Computed values

GeAsSe in Pnna, C_Se defect | r2SCAN+rVV10 (remark: this charge state isn't settled) | closest carbon–germanium distance, charge state -2: 1.91 Å | C displacement from the ideal lattice site, charge state -2: 0.95 Å
α-GeTe in R3m, C_i defect | hybrid DFT (HSE06) | closest carbon–germanium distance, charge state -2: 2.02 Å